Computed values

Task: estimate the one-shot HSE06 on r2SCAN+rVV10 orbitals and geometries result for a free-standing (100) film of 6 cation layers cut from antipolar orthorhombic (Pbca) HfO2 (indexed on a 10.0 × 5.2 × 5.0 Å cell, bare) (remark: not checked against measurements; the k-mesh can miss a band edge).
Answer: electron affinity (from the bulk band edge, mean of both faces) 2.56 eV